Computed values

When a (010)-cut slab of SnSiO4 (about 9 Å thick ({100} on the underlying tetragonal axes)) is calculated with PBEsol, the electron affinity is 5.81 eV.
We ran r2SCAN on Al5In3Ga2As10 in Pm, monoclinic and found that its formation energy is -0.51 eV per atom.